Simulation summary

adjacent Nb_W–F_Se complex in free-standing monolayer 2H-WSe2; rev-vdW-DF2 (remark: a lower bound, as the guest's own compounds aren't counted; not checked against measurements); formation energy when neutral (W-rich, with Nb from bcc Nb and F from F2 gas) -3.50 eV; formation energy when neutral (Se-rich, with Nb from bcc Nb and F from F2 gas) -4.25 eV
P substituting for S in an isolated 2H-MoS2 monolayer biaxially stretched by 2%; rev-vdW-DF2 (remark: a lower bound, as the guest's own compounds aren't counted; not checked against measurements); formation energy when neutral (Mo-rich, with P from black P) 0.53 eV; formation energy when neutral (S-rich, with P from black P) 1.85 eV
Pb_Te in free-standing monolayer 2H-MoTe2; rev-vdW-DF2 (remark: a lower bound, as the guest's own compounds aren't counted; not checked against measurements); formation energy when neutral (Mo-rich, with Pb from fcc Pb) 1.78 eV; formation energy when neutral (Te-rich, with Pb from fcc Pb) 2.05 eV
Si adatom on a freestanding InSe monolayer; DFT-HSE06 (remark: the same atoms are lower as another defect; not checked against measurements); formation energy when neutral (from diamond-structure Si) 3.25 eV
Hf on B's site in free-standing monolayer h-BN; r²SCAN+rVV10 (remark: depends on the cell's size; not checked against measurements); formation energy when neutral (from hcp Hf and α-B) 3.98 eV